Computed values

| Formula | Space group | Case | Method | Result |
|---|---|---|---|---|
| triclinic CuAgZnSiSTe<sub>3</sub> | P1, #1 | biaxially strained by +0.8% in the (001) plane | HSE06 | maximum first-shell Ag–neighbour separation r<sub>max</sub> 2.777 Å; strain component in the direction normal to (001) -0.967 % |
| Sr2Ag | Pnnm | - | r²SCAN | maximum first-shell Ag–neighbour separation r<sub>max</sub> 3.205 Å |
| monoclinic NaY<sub>2</sub>AgSe<sub>4</sub> | P2/m, #10 | P = 1 GPa | r²SCAN | maximum first-shell Ag–neighbour separation r<sub>max</sub> 2.950 Å; (V − V<sub>0</sub>)/V<sub>0</sub> -1.881 % |